{"compound": "NbNi intermetallic", "space_group": "P4/mmm", "method": "r2SCAN", "formation energy [eV per atom]": -0.13, "expt.": "NbNi (phase not stated): formation enthalpy = -45.2 kJ/mol"}
{"compound": "lithium iridium oxide Li4IrO4", "space_group": "I4/m", "method": "r2SCAN", "remark": "not the ground state", "formation energy [eV per atom]": -1.68}
{"compound": "magnesium silver aluminum sulfide Mg2AgAlS4", "space_group": "Aem2", "method": "HSE06", "formation energy [eV per atom]": -1.20}
{"compound": "TaMo4Ni intermetallic", "space_group": "P3m1", "method": "SevenNet-0 (machine-learned potential)", "remark": "doubtful: it relaxed to a cell whose proportions differ from the given one's by over 8%", "formation energy [eV per atom]": 0.02}
{"compound": "hafnium palladium sulfide Hf2PdS6", "space_group": "P-1", "method": "LDA", "remark": "doubtful: it includes the strain energy of another functional's geometry", "formation energy [eV per atom]": -1.16}
{"compound": "vanadium iron sulfide VFe2S4", "space_group": "Cm", "method": "r2SCAN", "remark": "doubtful: the cells may be in different spin or electronic states, so their differences needn't come from the stated change", "formation energy [eV per atom]": -0.64}
{"compound": "La3NdTe4Cl4", "space_group": "P-1", "method": "PBEsol", "formation energy [eV per atom]": -1.98}
{"compound": "magnesium lead sulfide Mg2PbS3", "space_group": "P-3m1", "method": "RPA@r²SCAN", "formation energy [eV per atom]": -1.39}
{"compound": "cesium copper hafnium selenide Cs2Cu2HfSe4", "space_group": "C222", "method": "r2SCAN", "formation energy [eV per atom]": -1.17}
{"compound": "magnesium vanadium zirconium oxide MgV2ZrO6", "space_group": "R3", "system": "ferromagnetic configuration", "method": "PBEsol", "formation energy [eV per atom]": -2.74}
{"compound": "ordered Sn0.5Ge0.5Sb2Se4", "system": "free-standing 2D crystal", "method": "HSE06", "remark": "doubtful: it includes the strain energy of another functional's geometry", "formation energy [eV per atom]": -0.22}
{"compound": "C3GeSi10", "space_group": "R3m", "method": "PBEsol", "formation energy [eV per atom]": 0.35}